Computed values

HSE06 on r2SCAN geometries run on a-InGaZnO (In:Ga:Zn = 1:3:6), O atom (bonded to 1 Ga and 2 Zn; 3.55 Å from the defect) at an O vacancy (charge +2; the missing O was bonded to 1 Ga and 3 Zn; nearest metals Ga at 2.0 Å, Zn at 2.1 Å, Zn at 2.7 Å, Zn at 2.8 Å and Ga at 3.4 Å) (remark: such values missed their lab check; a learned potential made the glass) finished: quadrupole coupling C_Q of ¹⁷O = 4.69 MHz
LAK on r2SCAN geometries run on amorphous In-Ga oxide (In:Ga = 2:1), O atom (bonded to 4 In at 2.14 to 2.31 Å), defect-free, quenched sample 4 (remark: such values missed their lab check; a learned potential made the glass) finished: quadrupole coupling C_Q of ¹⁷O = 3.87 MHz
r²SCAN run on amorphous indium zinc oxide with an atomic In:Zn ratio of 2:1, O atom (of a hydroxyl; neighbours Zn at 1.90 Å (which has 4 O), Zn at 2.18 Å (5 O), Zn at 2.30 Å (5 O); H at 0.972 Å; 0.97 Å from the defect) at interstitial H (charge -1; as a hydroxyl; nearest metals Zn at 2.4 Å, Zn at 2.7 Å, Zn at 2.7 Å, In at 2.8 Å and In at 2.9 Å) (remark: such values missed their lab check; a learned potential made the glass; it may ionize in a larger cell; metals trap two of the electrons, and in HSE06 such forms are almost never as stable as charge +1; includes a lasting rearrangement of the glass) finished: quadrupole coupling C_Q of ¹⁷O = -6.71 MHz, field-gradient asymmetry η = 0.44
LAK on r2SCAN geometries run on amorphous Ga-Zn oxide (Ga:Zn = 2:1), O atom (bonded to 3 Ga; 3.25 Å from the defect) at an O vacancy holding one H (charge +1; as H on metal; the missing O was bonded to 2 Ga and 1 Zn; nearest metals Ga at 1.6 Å, Zn at 1.9 Å, Ga at 2.1 Å, Zn at 3.4 Å and Zn at 3.7 Å) (remark: such values missed their lab check; a learned potential made the glass) finished: quadrupole coupling C_Q of ¹⁷O = 3.37 MHz
LAK on r2SCAN geometries run on amorphous indium gallium oxide with an atomic In:Ga ratio of 3:1, O atom (bonded to 3 In and 1 Ga; 2.59 Å from the defect) at interstitial H (charge +1; as a hydroxyl; nearest metals Ga at 2.4 Å, In at 2.6 Å, In at 2.7 Å, In at 2.8 Å and In at 3.1 Å) (remark: such values missed their lab check; a learned potential made the glass) finished: quadrupole coupling C_Q of ¹⁷O = 2.11 MHz
LAK on r2SCAN geometries run on am-In2O3, O atom (bonded to 3 In; to 4 In without the defect; 1.62 Å from the defect) at an O vacancy (charge +2; the missing O was bonded to 3 In; nearest metals In at 2.1 Å, In at 2.2 Å, In at 2.4 Å, In at 2.8 Å and In at 3.3 Å) (remark: such values missed their lab check; a learned potential made the glass) finished: quadrupole coupling C_Q of ¹⁷O = 4.18 MHz
HSE06 on r2SCAN geometries run on a-InGaZnO (In:Ga:Zn = 10:1:1), O atom (bonded to 3 In; 2.89 Å from the defect) at an O vacancy (charge +2; the missing O was bonded to 2 In and 1 Zn; nearest metals Zn at 1.9 Å, In at 2.2 Å, In at 2.3 Å, In at 3.2 Å and In at 3.5 Å) (remark: such values missed their lab check; a learned potential made the glass) finished: quadrupole coupling C_Q of ¹⁷O = 2.91 MHz
HSE06 on r2SCAN geometries run on amorphous gallium zinc oxide with an atomic Ga:Zn ratio of 1:1, O atom (bonded to 1 Ga and 3 Zn; 2.89 Å from the defect) at interstitial H (charge +1; as a hydroxyl; nearest metals Zn at 2.4 Å, Zn at 2.4 Å, Zn at 2.4 Å, Zn at 2.7 Å and Ga at 2.7 Å) (remark: such values missed their lab check; a learned potential made the glass) finished: quadrupole coupling C_Q of ¹⁷O = 3.71 MHz
LAK on r2SCAN geometries run on amorphous indium gallium oxide with an atomic In:Ga ratio of 1:5, O atom (bonded to 1 In and 3 Ga; to 3 Ga without the defect; 3.41 Å from the defect) at an O vacancy (charge +2; the missing O was bonded to 2 In and 2 Ga; nearest metals Ga at 1.7 Å, Ga at 2.2 Å, In at 2.5 Å, In at 2.9 Å and Ga at 3.1 Å) (remark: such values missed their lab check; a learned potential made the glass; includes a lasting rearrangement of the glass) finished: quadrupole coupling C_Q of ¹⁷O = 2.89 MHz
LAK on r2SCAN geometries run on a-InGaZnO (In:Ga:Zn = 1:4:1), O atom (bonded to 2 Ga and 1 Zn at 1.83 to 1.98 Å), melt-quench model no. 8, without defects (remark: such values missed their lab check; a learned potential made the glass) finished: quadrupole coupling C_Q of ¹⁷O = 5.13 MHz
HSE06 on r2SCAN geometries run on a-InGaZnO (In:Ga:Zn = 2:3:1), O atom (bonded to 1 In and 2 Ga; 2.56 Å from the defect) at an O vacancy holding one H (charge +1; as H on metal; the missing O was bonded to 2 In and 1 Ga; nearest metals Ga at 1.9 Å, In at 1.9 Å, In at 2.5 Å, Ga at 2.9 Å and Zn at 3.0 Å) (remark: such values missed their lab check; a learned potential made the glass) finished: quadrupole coupling C_Q of ¹⁷O = 6.41 MHz
LAK on r2SCAN geometries run on amorphous indium zinc oxide with an atomic In:Zn ratio of 1:2, O atom (bonded to 2 In and 2 Zn at 2.00 to 2.18 Å), melt-quench model no. 6, without defects (remark: such values missed their lab check; a learned potential made the glass) finished: quadrupole coupling C_Q of ¹⁷O = -3.14 MHz
r²SCAN run on a-InGaZnO (In:Ga:Zn = 3:1:1), O atom (bonded to 1 In, 1 Ga and 1 Zn; 1.75 Å from the defect) at interstitial H (charge -1; as a hydroxyl; nearest metals Zn at 2.5 Å, Ga at 2.7 Å, In at 2.7 Å, Zn at 2.7 Å and In at 2.9 Å) (remark: such values missed their lab check; a learned potential made the glass; it may ionize in a larger cell; metals trap two of the electrons, and in HSE06 such forms are almost never as stable as charge +1) finished: quadrupole coupling C_Q of ¹⁷O = 3.73 MHz, field-gradient asymmetry η = 0.63
LAK on r2SCAN geometries run on amorphous In-Ga-Zn oxide (In:Ga:Zn = 3:2:1), O atom (bonded to 1 In, 1 Ga and 2 Zn; 2.51 Å from the defect) at interstitial H (charge -1; as H on metal; nearest metals Zn at 1.7 Å, In at 2.0 Å, Ga at 3.0 Å, In at 3.3 Å and Zn at 3.4 Å) (remark: such values missed their lab check; a learned potential made the glass; usually not the lowest form at this charge; includes a lasting rearrangement of the glass) finished: quadrupole coupling C_Q of ¹⁷O = -3.36 MHz
r2SCAN with semicore states run on amorphous indium gallium oxide with an atomic In:Ga ratio of 1:2, O atom (bonded to 2 In and 2 Ga at 1.85 to 2.26 Å), melt-quench model no. 8, without defects (remark: such values missed their lab check; a learned potential made the glass) finished: quadrupole coupling C_Q of ¹⁷O = 2.99 MHz
HSE06 on r2SCAN geometries run on amorphous gallium zinc oxide with an atomic Ga:Zn ratio of 1:2, O atom (bonded to 2 Ga and 2 Zn; to 2 Ga and 1 Zn without the defect; 2.85 Å from the defect) at an O vacancy (charge 0; the missing O was bonded to 1 Ga and 3 Zn; nearest metals Zn at 1.6 Å, Zn at 1.7 Å, Ga at 1.8 Å, Zn at 2.3 Å and Zn at 3.5 Å) (remark: such values missed their lab check; a learned potential made the glass) finished: quadrupole coupling C_Q of ¹⁷O = 3.94 MHz
r²SCAN run on amorphous indium zinc oxide with an atomic In:Zn ratio of 1:5, O atom (bonded to 4 Zn; 3.47 Å from the defect) at interstitial H (charge -1; as H on metal; nearest metals Zn at 1.7 Å, Zn at 1.7 Å, Zn at 1.9 Å, Zn at 3.1 Å and Zn at 3.2 Å) (remark: such values missed their lab check; a learned potential made the glass; usually not the lowest form at this charge) finished: quadrupole coupling C_Q of ¹⁷O = 2.16 MHz, field-gradient asymmetry η = 0.77
LAK on r2SCAN geometries run on low-density amorphous structure of InGaZnO4 at 5.53 grams per cubic centimetre, O atom (bonded to 2 Ga and 1 Zn; 2.62 Å from the defect) at interstitial H (charge -1; as H on metal; nearest metals Ga at 1.5 Å, Ga at 2.7 Å, Ga at 2.8 Å, Ga at 3.2 Å and Zn at 3.3 Å) (remark: such values missed their lab check; a learned potential made the glass; usually not the lowest form at this charge; includes a lasting rearrangement of the glass) finished: quadrupole coupling C_Q of ¹⁷O = -4.63 MHz
LAK on r2SCAN geometries run on amorphous In-Ga-Zn oxide (In:Ga:Zn = 2:1:2), O atom (bonded to 2 In and 2 Zn; to 2 In, 1 Ga and 1 Zn without the defect; 2.41 Å from the defect) at an O vacancy (charge 0; the missing O was bonded to 1 In and 3 Zn; nearest metals Zn at 1.5 Å, In at 1.9 Å, Zn at 2.3 Å, Zn at 2.5 Å and Zn at 3.7 Å) (remark: such values missed their lab check; a learned potential made the glass) finished: quadrupole coupling C_Q of ¹⁷O = 4.08 MHz
LAK on r2SCAN geometries run on amorphous indium zinc oxide with an atomic In:Zn ratio of 5:1, O atom (bonded to 3 In; 3.40 Å from the defect) at an O vacancy with one H 2.8 Å away (charge -1; as H on metal; the missing O was bonded to 2 In and 1 Zn; the metals nearest to the vacant site are In at 1.8 Å, Zn at 1.9 Å, In at 2.5 Å, Zn at 2.7 Å and In at 3.6 Å) (remark: such values missed their lab check; a learned potential made the glass; it may ionize in a larger cell; metals trap two of the electrons, and in HSE06 such forms are almost never as stable as charge +1; the sign means little, as η is near 1) finished: quadrupole coupling C_Q of ¹⁷O = 3.00 MHz
r²SCAN run on a-InGaZnO (In:Ga:Zn = 1:1:2), O atom (bonded to 1 In, 1 Ga and 2 Zn; 2.50 Å from the defect) at an O vacancy holding two H (charge 0; as two H on metals; the missing O was bonded to 1 In, 1 Ga and 2 Zn; nearest metals In at 2.1 Å, Zn at 2.1 Å, Zn at 2.1 Å, Ga at 2.5 Å and Zn at 3.4 Å) (remark: such values missed their lab check; a learned potential made the glass) finished: quadrupole coupling C_Q of ¹⁷O = -2.76 MHz, field-gradient asymmetry η = 0.79
LAK on r2SCAN geometries run on a-InGaZnO (In:Ga:Zn = 5:1:3), O atom (bonded to 1 Ga and 2 Zn; 3.92 Å from the defect) at interstitial H (charge -1; as a hydroxyl; nearest metals Zn at 2.6 Å, Zn at 2.6 Å, In at 2.6 Å, In at 2.6 Å and Ga at 2.7 Å) (remark: such values missed their lab check; a learned potential made the glass; metals trap two of the electrons, and in HSE06 such forms are almost never as stable as charge +1; includes a lasting rearrangement of the glass) finished: quadrupole coupling C_Q of ¹⁷O = 1.80 MHz
LAK on r2SCAN geometries run on a-InGaZnO (In:Ga:Zn = 4:1:1), O atom (bonded to 3 In and 1 Zn; 2.37 Å from the defect) at an O vacancy holding two H (charge 0; as two H on metals; the missing O was bonded to 3 In; nearest metals In at 2.1 Å, In at 2.2 Å, In at 2.2 Å, In at 3.0 Å and In at 3.4 Å) (remark: such values missed their lab check; a learned potential made the glass; the sign means little, as η is near 1) finished: quadrupole coupling C_Q of ¹⁷O = 2.34 MHz
r²SCAN run on amorphous Ga-Zn oxide (Ga:Zn = 1:5), O atom (bonded to 4 Zn; 3.78 Å from the defect) at interstitial H (charge +1; as a hydroxyl; nearest metals Zn at 2.4 Å, Zn at 2.6 Å, Zn at 3.1 Å, Ga at 3.1 Å and Zn at 3.1 Å) (remark: such values missed their lab check; a learned potential made the glass; the sign means little, as η is near 1) finished: quadrupole coupling C_Q of ¹⁷O = 1.52 MHz, field-gradient asymmetry η = 0.98